DFT results

Calculations on a cubic ZnS (110)/pyrochlore La2Zr2O7 (110) heterostructure with r²SCAN+rVV10 with HSE06 band edges yield a valence band discontinuity ΔE_v (positive if higher in ZnS) of 1.49 eV and a conduction band discontinuity ΔE_c (positive if higher in ZnS) of -0.649 eV.

With r²SCAN+rVV10, we obtain for the hexagonal Ti5Si3 (0001)/rhombohedral PdCoO2 (0001) interface an ideal work of separation of 5.73 J/m², a smallest cross-interface atomic separation of 2.38 angstrom and a work function difference (Ti5Si3 minus PdCoO2) of -1.27 eV.

Calculations on trigonal Ni2In3 (0001)/hexagonal BN (0001) with r²SCAN+rVV10 with HSE06 band edges (remark: this method failed a lab check: a barrier's change between two metals on one substrate) yield an n-type Schottky barrier height of 2.65 eV and a p-type Schottky barrier height of 2.87 eV.

With r²SCAN+rVV10 with HSE06 band edges, we obtain for a half-Heusler LiZnP (110)/cubic BeS (110) heterostructure a valence band discontinuity ΔE_v (positive if higher in LiZnP) of 1.95 eV and a conduction band discontinuity ΔE_c (positive if higher in LiZnP) of -0.274 eV.